1. (110) MgHfZrZn surface in P4mm, film thickness 10.9 Å: PBEsol surface energy per unit area 1.58 J/m²
2. Mg₂CuTeO₆ in P1: PBEsol0 computed widest DOS gap near the Fermi level EF 4.237 eV, computed energy separation between the highest filled and lowest empty states 4.237 eV, largest atomic spin magnetic moment 0.757 μ_B